## SrF2(111)/TiN(100) junction
r2SCAN+rVV10 results
remark: an idealized interface; this method failed its lab check
static (relaxed-ion) inverse interfacial capacitance: -0.5 m²/F
relaxed-ion EOT penalty: -0.2 Å